Calculated properties

| formula | space group | method | cell volume per atom [Å³ per atom] |
|---|---|---|---|
| monoclinic Cs3Ta2As4O12Cl | C2/m | DFT-r2SCAN | 20.0 |
| monoclinic Ba7Ca8SnO16 | Pm | r2SCAN0 | 17.5 |
| cubic Sc3MgCu4 | Im-3m | DFT-r2SCAN | 16.6 |
| rhombohedral YCu3Au2 | R3m | DFT-r2SCAN | 15.9 |
| tetragonal CsPd5SnTe2 | P4/mmm | r2SCAN+rVV10 | 22.9 |
| hexagonal CuTaW3S8 | P63/mmc | DFT-r2SCAN | 17.5 |
| cubic Ni2TiIn | Fm-3m | DFT-r2SCAN | 13.9 |
| orthorhombic Ag2Te4O11 | Pmmn | DFT-r2SCAN | 14.3 |
| La5B4N9 | Pbcm | DFT-r2SCAN | 13.2 |
| monoclinic Nb6C3N2 | C2/m | DFT-r2SCAN | 12.0 |
| tetragonal Na2SiTe3 | P42/mcm | DFT-r2SCAN | 37.6 |
| Sb4Te | P-3m1 | r2SCAN+D4 | 32.3 |